When Rb2CuAuCl2Br4 (I4/mmm) (at 0.5 GPa) is calculated with PBE0, the theoretical minimum direct band gap is 1.704 eV. When CoPtNi4Al8 (P2/m) is calculated with MACE-MPA-0 (machine-learned potential), the V/N is 13.6 Å³ per atom. We ran HSE06 hybrid DFT on LiZn2AlSe4 (I-4) (in the unit cell of LiCd2AlSe4) and found that its effective mass of electrons is 0.18 m0. We ran SevenNet-l3i5 (machine-learned potential) on Ta4Ag (I4/m) (remark: doubtful: it relaxed to a cell whose proportions differ from the given one's by over 8%) and found that its E_f is 0.21 eV per atom. We ran BEEF-vdW on Sc4CoRh5Sn4 (Pm) and found that its theoretical E_gap is 0.00 eV. When Fe2Cu4SeS3 (Cm) is calculated with r2SCAN meta-GGA, the ρ_calc is 6.580 g/cm3, the mean distance to the closest neighbouring atom is 2.244 Å, the a is 11.17 Å, the lattice constant b is 5.024 Å, the length of lattice vector c is 5.603 Å and the angle between the a and c axes of the conventional cell is 119.7 deg. When Sc3HfAg4 (P4/mmm) is calculated with r2SCAN+SOC, the average DOS within approximately ±0.2 eV of the Fermi level is 0.893 states/eV per atom. When HoSe (I4/mmm) (+2% uniaxial strain along [100]) is calculated with PBEsol+SOC, the average DOS within approximately ±0.4 eV of the Fermi level is 2.392 states/eV per atom, the max. atomic spin moment ms is 3.261 μ_B and the maximum absolute m_orb over all atomic sites is 3.925 μ_B. When MgSc2Ir (P4/mmm) is calculated with PET-OMat-S (machine-learned potential), the minimum optical phonon frequency ω_min at the Γ point (imaginary modes negative) is 120.1 cm^-1. We ran PET-OMat-S (machine-learned potential) on VCuCd2 (P4/mmm) (remark: not the ground state) and found that its E_f is 0.29 eV per atom. We ran HSE06 hybrid DFT on HCdOF (Pmn2_1) and found that its V/N is 11.7 Å³ per atom. When Rh7Ag (Fm-3m) ((001) biaxial strain, ε = +2.4%) is calculated with r2SCAN+rVV10, the average DOS within approximately ±0.2 eV of the Fermi level is 1.481 states/eV per atom, the E(ε) − E(0) is 16.45 meV/atom and the mean in-plane stress σ∥ (positive = tensile) is 7.567 GPa. When Ti2TaMoGeSi (Pm) is calculated with DFT (PBEsol), the V/N is 15.2 Å³ per atom. When K4SnPb3Br12 (I4/m) is calculated with MACE-MPA-0+D3(BJ) (machine-learned potential), the minimum optical phonon frequency ω_min at the Γ point (imaginary modes negative) is -26.74 cm^-1. We ran HSE06 hybrid DFT on Ag6Cu (R-3) and found that its bulk modulus B0 is 91 GPa. We ran rev-vdW-DF2 on Pt2S2SeTe (P1) (Cm configuration, 54% heteroatomic pairs) and found that its average DOS within approximately ±0.4 eV of the Fermi level is 0.289 states/eV per atom and its ΔE relative to the Cm ordered structure (46% unlike pairs) is -6.697 meV/atom. We ran PET-OMat-S (machine-learned potential) on CaFeAs2O6 (R3) and found that its GH is 6.60 GPa, its VRH Young's modulus is 18.29 GPa, its second-order elastic constant C11 is 62.64 GPa, its second-order elastic constant C12 is 40.81 GPa, its second-order elastic constant C13 is 4.70 GPa and its second-order elastic constant C33 is 38.24 GPa. We ran vdW-DF2 on AgAu2CuIn2 (P3m1) (remark: doubtful: it includes the strain energy of another functional's geometry) and found that its E_f is 0.28 eV per atom. When Ta5WCo4 (P4/mmm) is calculated with r2SCAN meta-GGA, the bulk modulus B0 is 241 GPa. When C3H6Te (P21/c) is calculated with DFT-LDA (remark: doubtful: it includes the strain energy of another functional's geometry), the E_f is 0.03 eV per atom. We ran r2SCAN meta-GGA on Ta6PdPt (Pm-3) (-0.8% uniaxial deformation along [111]) and found that its a is 5.165 Å, its ρ_calc is 16.72 g/cm3, its mean distance to the closest neighbouring atom is 2.654 Å, its min. Pt–1NN distance is 2.880 Å, its d_max from Pt to its first coordination shell is 2.893 Å and its ⟨ε⊥⟩ is 0.279 %. When 1T-titanium diselenide (+0.75% uniaxial deformation along [1-100]) is calculated with r2SCAN+D3(BJ), the average DOS within approximately ±0.2 eV of the Fermi level is 0.218 states/eV per atom, the average vF is 3.132 10⁵ m/s, the E(ε) − E(0) is 0.379 meV/atom and the σ_uniaxial (tensile > 0) is 0.851 GPa. We ran PBEsol+DMFT on Fe3Co3Pd4 (P3m1) and found that its largest lasting magnetic moment of any d shell in the paramagnetic regime is 2.558 μ_B and its max. d-shell μ_inst is 2.809 μ_B. When C2H9N4Te4P (Cc) is calculated with mBEEF (remark: doubtful: it includes the strain energy of another functional's geometry), the E_f is -0.03 eV per atom.